Computed values

r2SCAN meta-GGA predicts that a (112) slab of monoclinic Sr$_{2}$La$_{2}$Cr$_{3}$SbO$_{12}$ (space group C2/m) (remark: perhaps lowered by a distortion) has a surface energy σ of 1.42 J m-2.
r2SCAN meta-GGA gives a (113) slab of tetragonal Hf$_{2}$CoAl$_{8}$ (space group P4/mmm) (no spin) a surface energy σ of 1.42 J m-2.
r2SCAN+rVV10 predicts that the (103) surface of stannite Cu2CdSiTe4 (space group I-42m) has a surface energy σ of 0.54 J m-2.
r2SCAN+rVV10 predicts that a (201) slab of orthorhombic Sc$_{4}$Sb$_{3}$Te (space group Cmmm) has a surface energy σ of 0.67 J m-2.